PBEsol on HSE06 geometries run on monoclinic ZrO2 (space group P21/c), La on Zr's site next to N on O's site, charge +1, spin 1/2, on the O site with 3 Zr at a mean 2.09 Å, about C1 symmetry, nucleus: Zr with 7 O at 2.06 to 2.33 Å, 3.22 Å from the atom with the most spin (remark: the isotropic part lacks core polarization) finished: Zr-91 spin-dipolar hyperfine constant A_dip (A∥ = A_iso + 2A_dip) = -2.26 MHz
HSE06 run on monoclinic hafnium dioxide (space group P21/c), silicon–zirconium defect pair (Si_{Hf}–Zr_{Hf}), charge -1, spin 1/2, about C1 symmetry, nucleus: Zr with 7 O at 2.09 to 2.22 Å, part of the defect, 3.33 Å from the atom with the most spin (remark: the isotropic part lacks core polarization) finished: Zr-91 spin-dipolar hyperfine constant A_dip (A∥ = A_iso + 2A_dip) = 0.23 MHz
HSE06 run on HZO (space group Pc), tungsten–vacancy defect pair (W_{Hf}–V_{Zr}), polar orthorhombic phase, Hf and Zr in alternate (001) planes, charge -3, spin 1/2, about C1 symmetry, nucleus: Zr with 7 O at 2.03 to 2.26 Å, 3.75 Å from the atom with the most spin (remark: hardly checked against measurements for such a metal; the isotropic part lacks core polarization) finished: Zr-91 spin-dipolar hyperfine constant A_dip (A∥ = A_iso + 2A_dip) = -0.86 MHz
HSE06 run on zircon-type ZrSiO4, fluorine–hydrogen defect pair (F_{O}–H_{i}), charge -1, spin 1/2, about C1 symmetry, nucleus: Zr with 7 O at 2.19 to 2.35 Å and 1 F at 2.30 Å, with the most spin (remark: hardly checked against measurements for such a metal; the orbital term is left out, and may be large; the isotropic part lacks core polarization) finished: Zr-91 spin-dipolar hyperfine constant A_dip (A∥ = A_iso + 2A_dip) = 24.0 MHz